Task: estimate the r²SCAN+rVV10 result for a Hf atom (in Cl2HfO; bonded to O and 2 Cl, and to 2 O of the surface) of the adsorbed product of the step O-HfCl3* + O → O-HfOCl2* + Cl (earlier: HfCl4 binds at O-H and loses Cl as HCl) on α-cristobalite SiO2(101) with 4.9 single silanols per nm² (coverage 0.61 per nm²) (remark: the product may have lower forms).
Answer: Hf-O bond distance 1.97 Å, minimum Hf–Cl bond length 2.34 Å, d_max(Hf–Cl) 2.38 Å, shortest Hf–O_surf bond distance 1.92 Å, d_max(Hf–O) to the surface 2.29 Å and height relative to the topmost heavy atom of the surface before adsorption 1.2 Å